{"compound": "zinc-blende gallium(III) antimonide", "space_group": "F4̄3m, cubic", "system": "substitutional W impurity at the Ga site", "method": "r2SCAN+rVV10", "remark": "the spin is unsure", "number of unpaired electrons in the +1 charge state": 2, "on-site magnetic moment of W in the +1 charge state, integrated over the PAW sphere [μB]": 1.72}
{"compound": "MoCl₄ on Mo(321)", "method": "detailed balance with unit sticking on RPBE//rev-vdW-DF2", "remark": "the same calculation in rev-vdW-DF2 missed its lab check on binding energies; some starts fell apart, so it may be short-lived", "log₁₀ of the desorption rate coefficient in s⁻¹ at 200 °C": -22.4, "log₁₀ of the desorption rate coefficient in s⁻¹ at 300 °C": -15.4, "log₁₀ of the desorption rate coefficient in s⁻¹ at 400 °C": -10.5}
{"compound": "diamond cubic Si", "space_group": "Fd-3m", "system": "interstitial Y, charge +1, spin 1, about C3v symmetry, nucleus: Si with 4 Si at 2.31 to 2.35 Å, 4.87 Å from the atom with the most spin, mean of 3 alike", "method": "PBEsol on HSE06 geometries", "remark": "the ground state is unsure", "N↑ − N↓ in the atom's Voronoi cell [electrons]": 0.010}
{"compound": "one Y atom on free-standing monolayer 1H-MoSe2 with two Se vacancies, one in each face and as close as they can be", "method": "r2SCAN+rVV10", "remark": "not checked against measurements; leaving the opening costs more", "through-plane migration barrier across the sheet from the landing site [eV]": 2.58}
{"compound": "Ti(CH₃)Cl(a) → Ti(CH₃)(a) + Cl(a) on the Si-terminated (111) face of TiSi₂, Strukturbericht C54", "method": "RPBE//rev-vdW-DF2", "Ea from the adsorbed reactant [eV]": 0.78}
{"compound": "gaseous MoF2Cl3", "system": "name: trichlorodifluoromolybdenum", "method": "PBE0-D3(BJ)//ωB97X-D3(BJ)", "remark": "not checked against measurements", "vertical IP [eV]": 9.76, "AIE [eV]": 9.35, "electron affinity (vertical) [eV]": 3.45, "adiabatic EA [eV]": 3.87, "vertical electron detachment energy of the anion [eV]": 4.20}
{"compound": "isolated Al(ads) at step B (triangular microfacet) of Cu(111)", "method": "transition-state theory on PBEsol with r2SCAN+rVV10's prefactor", "remark": "the same calculation in r2SCAN+rVV10 missed its lab check on barriers; the adatom is metastable, as it's lower once it enters or rearranges the surface", "jump rate per path parallel to the step at its foot, 25 °C [s⁻¹]": 3.2e+07, "jump rate per path parallel to the step at its foot, 100 °C [s⁻¹]": 3.3e+08, "jump rate per path parallel to the step at its foot, 250 °C [s⁻¹]": 4.9e+09, "jump rate per path parallel to the step at its foot, 400 °C [s⁻¹]": 2.1e+10}
{"compound": "a-Ga-Zn-O (cation ratio Ga:Zn = 1:2)", "system": "O vacancy holding one H (charge 0; as H on metal; the missing O was bonded to 1 Ga and 3 Zn; nearest metals Zn at 1.7 Å, Zn at 1.9 Å, Zn at 2.3 Å, Ga at 2.7 Å and Zn at 3.3 Å)", "method": "HSE06 on r2SCAN geometries", "remark": "not checked against measurements; a learned potential made the glass; this form is never the stable one in HSE06", "standard deviation of the full EPR spectrum due to In, Ga and H hyperfine splittings [mT]": 97.2, "standard deviation of the full EPR spectrum due to In, Ga and H hyperfine splittings excluding the largest-contributing nucleus [mT]": 0.7, "spin-density participation ratio normalised to a cell of about 160 atoms": 0.040}
{"compound": "4H-carborundum", "system": "Ti interstitial defect, 4H polytype, charge +2, spin 1, about C3v symmetry, nucleus: Ti with 6 C at 2.09 to 2.34 Å and 6 Si at 2.22 to 2.53 Å, part of the defect and with the most spin", "method": "PBEsol on HSE06 geometries", "remark": "not checked against measurements", "e²qQ/h of ⁴⁷Ti [MHz]": 34.5}
{"compound": "gaseous NbF4(NH2)", "method": "PBE0-D3(BJ)", "μ [D]": 2.37, "energy of the highest-lying occupied molecular orbital [eV]": -8.98, "calculated energy difference between the LUMO and the HOMO [eV]": 5.97, "zero-point vibrational energy [kJ mol⁻¹]": 91.3, "standard absolute molar entropy, 298 K [J/(mol K)]": 363, "wavenumber of the strongest IR-active mode in the harmonic approximation [cm-1]": 720}
{"compound": "zinc blende Al0.83Sc0.17N with Gd on 2.08% of the cation sites", "system": "stress-free, one quasi-random Al39Sc8GdN48 cell", "method": "PBEsol", "remark": "not checked against measurements", "a-axis length [Å]": 4.474}
{"compound": "single gas-phase pair of neutral Ne and Pd atoms", "system": "lowest electronic state found, relative to the separate atoms", "method": "scalar-relativistic r2SCAN", "remark": "not checked against measurements", "energy relative to the separated atoms at R = 1.8 Å [eV]": 1.558, "energy relative to the separated atoms at R = 2 Å [eV]": 0.573, "energy relative to the separated atoms at R = 2.2 Å [eV]": 0.195, "energy relative to the separated atoms at R = 2.4 Å [eV]": 0.049, "energy relative to the separated atoms at R = 2.6 Å [eV]": -0.008}
{"compound": "pristine Ir(111)", "system": "ordered monolayer of the thiol C18H38S (R-SH → RS* + ½ H2, R = octadecyl)", "method": "BEEF-vdW on rev-vdW-DF2 geometries", "remark": "not checked against measurements; a thicker slab probably binds a little more strongly; a small difference, which magnifies errors", "ΔE per added molecule (3.93 → 4.49 molecules/nm², ΔE < 0 favorable) [eV]": -1.5, "ΔE per added molecule (4.49 → 5.24 molecules/nm², ΔE < 0 favorable) [eV]": -3.1}
{"compound": "beta-Si₃N₄ (0001) surface, 6.0 NH₂/nm² + 6.0 NH/nm²", "system": "reaction N-MoF5* + NH3 + NH3 → N-MoF4(NH2)* + NH3·HF (co-reactant's ligand exchange; following N-H* + MoF6 → N-MoF5* + HF; the grafted Mo is bonded to one N of the surface; one surface proton has also moved), 1.50 nm² cell", "method": "r2SCAN+rVV10", "remark": "the relay never takes the proton", "zero-point energy correction to the activation energy from the adsorbed state [eV]": 0.02, "zero-point correction to ETS, with the separated reactants as the zero of energy [eV]": 0.17}
{"compound": "CaZrO₃ crystallized in a perovskite lattice", "system": "(001) film at 0% biaxial strain, space group Pnma, pseudocubic axes a ≤ b", "method": "PBEsol on r2SCAN+rVV10 geometries", "remark": "this method missed its lab check", "optical dielectric constant along the a axis": 4.71, "high-frequency dielectric constant along b": 4.63, "ε^∞_cc": 4.71}
{"compound": "Y₂Ni₂Sn", "space_group": "Immm, orthorhombic", "system": "r2SCAN structure, axes a < b < c", "method": "PBEsol + Boltzmann transport with a constant mean free path", "remark": "the same calculation in r2SCAN missed its lab check", "effective carrier density derived from the magnitude of the averaged Hall coefficient at 295 K [×10²² cm⁻³]": 3.31, "Hall mobility μH at 295 K per nanometer of mean free path [cm² V⁻¹ s⁻¹]": 1.24}